Calculated properties

crystal  space group  case  functional  remark  result  experiment
zinc-blende gallium arsenide  -  Br on the As site, Δμ at the growth limit of lowest defect ΔH_f  r²SCAN with HSE06 band edges  further charges may be stable  ΔH_f (E_F = E_VBM + E_g/2) 1.72 eV  -
hexagonal yttrium rhodium boride YRh3B2 (0001)  P6/mmm  a half-occupied layer of YB2 termination above 3 Rh  r2SCAN  -  specific surface energy 2.26 J m-2  -
hexagonal lanthanum copper tin selenide La3CuSnSe7  P63  La-site vacancy  r²SCAN+rVV10 with HSE06 band edges  -  luminescence band width at room temperature for capture of an electron by the defect with charge -2 0.28 eV  -
rhombohedral ordered Mg0.2Cd0.8Se (11-20)  R3m  MgCd4Se5 termination above MgCd4Se5  r²SCAN+rVV10  -  vertical relaxation of surface magnesium (negative towards the centre of the slab) -0.54 angstrom; vertical relaxation of surface cadmium (negative towards the centre of the slab) -0.49 angstrom  -
Ba2InGaO5  Imma  In vacancy  r²SCAN with HSE06 band edges  -  luminescence band width at room temperature for capture of an electron by the defect with charge -2 0.56 eV  -
alpha-alumina  -  pair made of F on the O site and a native O interstitial  HSE06  the host may rearrange around F_O–O_i(+1)  μ_spin(q = +1) 0 μ_B  -
rhombohedral yttrium(III) telluride  R-3m  I on the Te site, Wyckoff site 6c, atomic coordinates 0, 0, 0.22  r²SCAN+rVV10 with HSE06 band edges  further charges may be stable  (1+/0) thermodynamic transition level above the valence band edge 1.48 eV; donor ionization energy (1+/0) 0.04 eV  -
rhombohedral bismuth (01-12)  R-3m  Bi termination above Bi  r²SCAN+rVV10  -  specific surface energy 0.42 J m-2  Bi (phase not stated): mean surface energy 0.55 J/m² (523 K)